Q: What does GGA-PBEsol give for Ca2SnSe2S [Imm2] (+2.25% biaxial strain in the (001) plane, other dimensions held)?
A: The theoretical minimum vertical band gap is 1.360 eV.